We ran DD-PBE0 on HSE06 geometries on zinc-site platinum in ZnO (zinc oxide) (charge +2, spin 1, about C3v symmetry, nucleus: Pt with 5 O at 2.00 to 2.03 Å, part of the defect and with the most spin) (remark: transition-metal guests' couplings missed their lab check; the ground state is unsure; the orbital term is left out, and may be large) and found that its anisotropic ¹⁹⁵Pt hyperfine coupling constant b (A∥ = a + 2b) is -276 MHz. We ran DD-PBE0 on HSE06 geometries on silicon-site platinum in beta-silicon nitride (charge -3, spin 1/2, about C1 symmetry, nucleus: Pt with 4 N at 2.00 to 2.28 Å and 1 Si at 2.30 Å, part of the defect and with the most spin) (remark: transition-metal guests' couplings missed their lab check; the orbital term is left out, and may be large) and found that its anisotropic ¹⁹⁵Pt hyperfine coupling constant b (A∥ = a + 2b) is 258 MHz. We ran HSE06 hybrid DFT on a pair made of platinum at a substitutional site and the oxygen interstitial in Si (silicon) (charge +1, spin 1/2, about Cs symmetry, nucleus: Pt with 4 Si at 2.33 to 2.37 Å, part of the defect and with the most spin) (remark: transition-metal guests' couplings missed their lab check; probably depends on the cell's size; the orbital term is left out, and may be large) and found that its anisotropic ¹⁹⁵Pt hyperfine coupling constant b (A∥ = a + 2b) is 203 MHz. When the platinum interstitial in quartz (silica) (P3₂21) (charge -1, spin 1/2, about C1 symmetry, nucleus: Pt with 1 Si at 2.20 Å and 2 O at 2.34 to 2.35 Å, part of the defect and with the most spin) is calculated with PBEsol on HSE06 geometries (remark: transition-metal guests' couplings missed their lab check; this charge is never the stable one; the orbital term is left out, and may be large), the anisotropic ¹⁹⁵Pt hyperfine coupling constant b (A∥ = a + 2b) is 60.3 MHz.